Computed values

[PBEsol+SOC] K2NiF4-type Ba2RuO4: mean density of states in a window of roughly ±0.2 eV centred on EF = 0.551 states/eV per atom
[HSE06+D3(BJ)] WMo3SSe7 (P3m1), at 6 GPa: volume = 17.3 Å³/atom
[DFT-r2SCAN] Ca6InGaO2 (Fm-3m, cubic), under an applied pressure of 4 GPa: a-axis length = 9.429 Å, density ρ = 3.621 g/cm3, average nearest-neighbor distance = 2.552 Å, minimum first-shell coordination distance d_min of Ca = 2.357 Å, largest Ca–ligand distance in the first coordination shell = 2.357 Å, relative volume change = -6.159 %
[PET-OMat-S (machine-learned potential)] Cs5AuCl4 (I4/mmm, tetragonal): bulk modulus B = 11 GPa
[AM05] AlCo3Pt2 (P2/m, monoclinic): net magnetic moment μ = 0.71 μB/atom
[DFT-HSE06] CdTiSO6 (P312, trigonal): computed band gap = 3.59 eV
[DFT-HSE06] Cs2MgH4 (I4/mmm), -2.4% biaxial strain in the (100) plane: computed band gap = 4.03 eV
[PBEsol+D3(BJ)] GaAl3PAs3 (Amm2, orthorhombic): volume = 21.8 Å³/atom
[DFT-r2SCAN] Ag2Te2Se (C2/m): mean density of states in a window of roughly ±0.2 eV centred on EF = 0.535 states/eV per atom, modulus of rigidity (Hill average) = 8.54 GPa, Hill Young's modulus EH = 24.39 GPa, ν (Hill average) = 0.428, longitudinal sound speed in the polycrystalline material = 3.123 km s⁻¹, polycrystalline transverse sound velocity = 1.111 km s⁻¹
[DFT-PBEsol] Al5As2Sb3 (I-4m2), -1% biaxial strain in the (001) plane: minimum optical phonon frequency ω_min at the Γ point (imaginary modes negative) = 51.62 cm^-1, Tr(κL)/3 at room temperature = 25.66 W/(m·K), κL (⊥ c, 300 K) = 28.99 W/(m·K), mean κ_lat of the monoisotopic crystal at room temperature = 26.01 W/(m·K)
[DFT-HSE06] K3NaAg2Te3 (Amm2): electron effective mass m* = 0.13 m₀
[SevenNet-l3i5 (machine-learned potential)] In2Ga2AsP2Sb (P2), at 2 GPa (remark: without LO-TO splitting): top zone-centre optical mode = 321 cm^-1